Calculated properties

- bare Cu(111) versus amorphous SiO2 with 4.1 OH per nm², initial uptake of (cyclopentadienyl)tris(dimethylamido)hafnium after the inhibitor acetic acid (100 Pa; a layer with a one-molecule gap in each cell wherever it stays), precursor at 10 Pa: transition-state theory on optB88-vdW//r2SCAN+rVV10 (no better than guessing on published processes) (remark: r2SCAN+rVV10 missed its lab check on sticking probabilities; first steps on ideal surfaces, not a film's selectivity; one patch of a glass that a learned potential made; the slab has a lower form; this approach missed its lab check on selectivity; uptake on Cu(111) is rough; uptake on SiO2 is rough) log10 of the Cu(111)/SiO2 uptake rate ratio at 150 °C -8.0